First-principles data

rhombohedral Zn5Cd2BeTe8 (space group R3m) was studied in PBE0+SOC, where its theoretical widest gap near the Fermi level equals 2.228 eV and its theoretical gap between filled and empty levels equals 2.228 eV.
Zn on the Al site (ZnAl) (next to 4 As) in monoclinic ordered In0.25Al0.75As0.75Sb0.25 (space group Pm) (1 in 12) was studied in hybrid DFT (HSE06), where its theoretical widest gap near the Fermi level equals 1.379 eV and its theoretical gap between filled and empty levels equals 0.000 eV.
monoclinic ordered AlP0.25As0.375Sb0.375 (space group Cm) was studied in HISS, where its theoretical widest gap near the Fermi level equals 1.666 eV and its theoretical gap between filled and empty levels equals 1.666 eV.
Within AM05, ZnInF5 (space group C2/c) is found to have a theoretical widest gap near the Fermi level of 3.079 eV and a theoretical gap between filled and empty levels of 3.079 eV.
Within hybrid DFT (HSE06), Ra on the La site (RaLa) (6-fold site) in monoclinic AgLa3O6 (space group P2/m) (1 in 12) is found to have a theoretical widest gap near the Fermi level of 1.945 eV, a theoretical gap between filled and empty levels of 0.370 eV, a net spin moment of the cell of 1 μB and a largest spin moment on one atom of 0.202 μB.
Within hybrid DFT (HSE06), monoclinic ZnN2H4Te (space group P2_1) is found to have a theoretical widest gap near the Fermi level of 3.103 eV and a theoretical gap between filled and empty levels of 3.103 eV.
A neutral Mg antisite on the Ca site (MgCa) in tetragonal MgCaRb2Sb2 (space group P-4m2) (24-atom cell) was studied in hybrid DFT (HSE06), where its theoretical widest gap near the Fermi level equals 1.713 eV and its theoretical gap between filled and empty levels equals 1.713 eV.
Within DD-r2SCANH, Cd on the In site (CdIn) in tetragonal InCs2Cl5 (space group I4mm) (1 in 4) is found to have a theoretical widest gap near the Fermi level of 4.308 eV, a theoretical gap between filled and empty levels of 2.338 eV, a net spin moment of the cell of 1 μB and a largest spin moment on one atom of 0.202 μB.